DFT results

Compound, Space group, Case, Method, Remark, Total magnetic moment per cell [μB], Largest single-site spin moment (m_max) [μB]
Sr2Sb2O7 (strontium pyroantimonate), "Imma, No. 74", "neutral V_Sb center (site 1 of 2), 44-atom simulation cell", GAM, -, 5, 0.811
RbScTe2, "P63/mmc, No. 194", "neutral V_Sc center, 32-atom simulation cell", Hartree-Fock, "doubtful: the k-mesh, or the interpolation on it, may be too coarse", 0.500, 0.081
fergusonite lutetium tantalate, "C2/c, No. 15", "Cr_Lu center, sublattice concentration 1/4", BLYP, -, 3, 2.808
Hf2TiGeO8, P2/m, "neutral O vacancy (next to 1 Hf and 2 Ti), 24-atom cell", WC, "doubtful: the moment doesn't fit the electron count, so bands are partly filled on this k-mesh", 1.804, 0.682